Computed values

crystal  case  functional  remark  ε(+2/0) − E_VBM, a-HfO2 [eV]  E_CBM(a-HfO2) − ε(+2/0) [eV]  ε(+2/0) − E_VBM, a-Al2O3 [eV]  E_CBM(a-Al2O3) − ε(+2/0) [eV]
an O vacancy near the interface of amorphous HfO2 on amorphous Al2O3  0.9 Å into the amorphous HfO2 from interface 1, at a site bonded to 1 Al + 2 Hf  DFT-HSE06  one site in one model; the defect moves or rebonds away from this site; not converged with the cell's size; a lower structure may be missing; this method missed its lab check  4.04  1.51  4.20  1.24